Calculated properties

[rev-vdW-DF2] the reaction BC* → B* + C* on Rh(211): B-C distance in the transition state (breaking bond) = 2.04 Å, magnitude of the transition state's imaginary frequency (rigid slab) = 239 cm-1, net Bader charge on the adsorbate in the transition state = -0.20 e, zero-point correction to the forward barrier = -0.05 eV
[rev-vdW-DF2] reaction BC* → B* + C* on Al/Ni-terminated NiAl(110) (remark: the saddle has no imaginary mode on a rigid slab): B-C distance in the transition state (breaking bond) = 2.44 Å, net Bader charge on the adsorbate in the transition state = -2.66 e, zero-point correction to the forward barrier = -0.04 eV